Al₃Li with 3% Pt substituted for Al
functional: PBE
antiphase boundary energy on the glide plane: 130 mJ/m²
antiphase boundary energy on the cross-slip plane: 57 mJ/m²
change of the lattice constant by the solute: -0.598 %